[B2GP-PLYP-D3(BJ)//ωB97X-D3(BJ)] reaction Mo(CO)5(thf)(g) + e⁻ → Mo(CO)5⁻(g) + THF(g), thf: tetrahydrofuran (remark: not checked against measurements): 0 K thermochemical threshold energy = -0.70 eV
[r²SCAN-D4//ωB97X-D3(BJ)] gas-phase dissociative electron attachment e⁻ + InCl2(hfac) → InCl(hfac)⁻ + Cl, hfac: hexafluoroacetylacetonato (remark: not checked against measurements): 0 K thermochemical threshold energy = 0.39 eV
[PBE0-D3(BJ)//ωB97X-D3(BJ)] the gas-phase dissociative ionization e⁻ + SbMe2(tBu) → SbMe(tBu)⁺ + CH3 + 2 e⁻ (remark: not checked against measurements): 0 K thermochemical threshold energy = 9.61 eV
[ωB97M-V//ωB97X-D3(BJ)] gas-phase dissociative ionization e⁻ + Ge(NMe2) → Ge + NMe2⁺ (rearranged) + 2 e⁻ (remark: not checked against measurements; an atom's spin-orbit lowering may be too small): 0 K thermochemical threshold energy = 8.89 eV
[B2GP-PLYP-D3(BJ)//ωB97X-D3(BJ)] dissociative electron ionisation of an isolated WCl5(NiPr2) molecule into WCl5⁺, neutral NiPr2 and 2 outgoing electrons (remark: not checked against measurements): 0 K thermochemical threshold energy = 10.77 eV
[B2GP-PLYP-D3(BJ)//ωB97X-D3(BJ)] gas-phase dissociative electron attachment e⁻ + CoCp(SMe2) → Co(SMe2)⁻ (rearranged) + Cp (remark: not checked against measurements): 0 K thermochemical threshold energy = 2.34 eV
[r²SCAN-D4//ωB97X-D3(BJ)] gas-phase dissociative ionization e⁻ + W(CO)4(NMe3) → W(CO)3(NMe3)⁺ + CO + 2 e⁻ (remark: not checked against measurements): 0 K thermochemical threshold energy = 8.97 eV
[B2GP-PLYP-D3(BJ)//ωB97X-D3(BJ)] gas-phase dissociative electron attachment e⁻ + AsMe2(NEtMe) → AsMe(NEtMe)⁻ + CH3 (remark: not checked against measurements): 0 K thermochemical threshold energy = 1.88 eV
[B2GP-PLYP-D3(BJ)//ωB97X-D3(BJ)] the gas-phase ion-pair formation e⁻ + Hf(vinyl)(NMe2)3 → Hf(vinyl)(NMe2)2⁺ + NMe2⁻ + e⁻ (remark: not checked against measurements): 0 K thermochemical threshold energy = 9.16 eV
[PBE0-D3(BJ)//ωB97X-D3(BJ)] the gas-phase dissociative electron attachment e⁻ + BH(iPr)2 → B(iPr)2 + H⁻ (remark: not checked against measurements): 0 K thermochemical threshold energy = 3.65 eV
[ωB97M-V//ωB97X-D3(BJ)] gas-phase dissociative electron attachment e⁻ + Hf(NMe2)3(OSiH3) → Hf(NMe2)2(OSiH3) + NMe2⁻ (remark: not checked against measurements): 0 K thermochemical threshold energy = 3.68 eV
[PBE0-D3(BJ)//ωB97X-D3(BJ)] gas-phase dissociative ionization e⁻ + Ti(CH2tBu)Cl3 → Ti(CH2tBu)Cl2 + Cl⁺ + 2 e⁻ (remark: not checked against measurements): 0 K thermochemical threshold energy = 17.15 eV